Simulation summary

1. KSSeTl (I212121, orthorhombic): evGW@r2SCAN calculated lowest direct bandgap 2.134 eV
2. CdGeRb2S4 (I-4, tetragonal), same cell size and shape as K2CdGeS4: SCAN calculated lowest direct bandgap 2.791 eV
3. AgAlSe2 (P3m1, trigonal), +1% [1-100] uniaxial strain: HSE06 calculated lowest direct bandgap 2.001 eV, strain-induced change in total energy 0.257 meV/atom, stress along the uniaxial loading direction (positive for tension) 0.728 GPa [measured: unstrained AgAlSe2 (chalcopyrite, I-42d): band gap 2.55 eV]
4. BrGeI2In (Cm, monoclinic): B1WC calculated lowest direct bandgap 2.227 eV
5. AgBa2Sb (R3m, rhombohedral): SOGGA11-X calculated lowest direct bandgap 2.422 eV
6. AgI6LaRb2 (P-3m1, trigonal), same cell size and shape as Cs2LaAgI6: HSE06 calculated lowest direct bandgap 3.634 eV
7. CaAgP (P63/mmc): r2SCAN calculated lowest direct bandgap 0.582 eV
8. Cu4K4S3Se (Imm2, orthorhombic), (010)-plane biaxial strain: -1.2%: r2SCAN+D3(BJ)-ATM calculated lowest direct bandgap 0.677 eV
9. LaNa2S3ScSe (Pm, monoclinic): AM05 calculated lowest direct bandgap 1.817 eV
10. BaS2 (Immm): LC-ωPBE calculated lowest direct bandgap 7.861 eV
11. Ru2SiZr (Fm-3m, cubic), P = 6 GPa: AM05 calculated lowest direct bandgap 0.395 eV
12. AgAlO2 (P63/mmc, hexagonal): GLLB-SC calculated lowest direct bandgap 3.623 eV
13. AlPSeTe3 (P1, triclinic): HSE06 calculated lowest direct bandgap 1.324 eV
14. Ga2In3P2Sb3 (C2, monoclinic), (010)-plane biaxial strain: +1.6%: HSE06 calculated lowest direct bandgap 0.702 eV
15. zinc-blende AlP (F-43m, cubic), (111)-plane biaxial strain: -1.6%: r2SCANh calculated lowest direct bandgap 4.493 eV [measured: unstrained AlP (F-43m): smallest direct gap 3.62 eV]
16. Cd2Hg2ZnSe5 (Cm), on the lattice of Cd2Hg2ZnS5: revPBE0 calculated lowest direct bandgap 1.800 eV
17. F6HfHg (R-3, rhombohedral): MGGAC calculated lowest direct bandgap 5.596 eV
18. BaGaOP (P3m1, trigonal): evGW@r2SCAN calculated lowest direct bandgap 3.048 eV
19. GaInSe2 (P3m1, trigonal), P = 1 GPa: vdW-DF3-opt1 calculated lowest direct bandgap 0.241 eV
20. Ca4OPSb (I4mm, tetragonal): DD-r2SCANH calculated lowest direct bandgap 2.306 eV
21. AgTeTl (Pnma, orthorhombic), (001)-plane biaxial strain: +0.8%: PBEsol calculated lowest direct bandgap 0.641 eV
22. GeO6PbTe (P312, trigonal): r2SCAN calculated lowest direct bandgap 3.075 eV
23. Cd2SeTe3Zn2 (P-4m2, tetragonal): PBE0 calculated lowest direct bandgap 2.219 eV
24. In3P2Sb (P3m1, trigonal), same cell size and shape as In3P2As: HSE06 calculated lowest direct bandgap 0.268 eV